Simulation summary

Mg2Si2As3P in C2, (100) surface, ending in half a plane of As over MgSi; DFT (r2SCAN); computed surface band gap 0.52 eV
Ga₂Te₅ (101) surface in I4/m, outermost layer Te, subsurface Ga; r2SCAN+rVV10; computed surface band gap 1.18 eV
La2MgZnSe5 in Cmc21, (100) surface, ending in La2MgZnSe5 over La2MgZnSe5; DFT (r2SCAN); computed surface band gap 1.11 eV
Mg(H₂SO₄)₂(HSO₄)₂ (001) surface in P2₁/c, outermost layer O, subsurface HO (out of HO₂), H (out of HO₂), O, O, half a layer of S, HO, 2 O (out of HO₂), O (out of HO₂) and Mg; r2SCAN+rVV10; computed surface band gap 5.58 eV
cubic SrMnO₃ (110) surface, outermost layer half a layer of O, subsurface SrMnO; r2SCAN+U; computed surface band gap 0.83 eV
corundum-type In₂S₃ (0001) surface, outermost layer In, subsurface 3 S; DFT (r2SCAN); computed surface band gap 1.01 eV
C₂₂H₁₈CuN₁₀O₁₄S₄ (11̄0) surface in P1̄, outermost layer O, subsurface half a layer of O₂N₂H₂, H, C₂O and N; r2SCAN+rVV10; computed surface band gap 1.51 eV
Be2C in Fm-3m, (331) surface, ending in Be over C; DFT (r2SCAN); computed surface band gap 1.53 eV